diffusion of the pair of substitutional Mg and a vacancy on Cu sites along the Σ5 (310)[001] symmetric tilt grain boundary in θ-CuAl2; GGA-PBEsol (remark: not checked against measurements; the defect's lowest form includes an antisite, and might come apart); defect formation energy at the boundary minus that of the same defect in bulk CuAl₂ -0.49 eV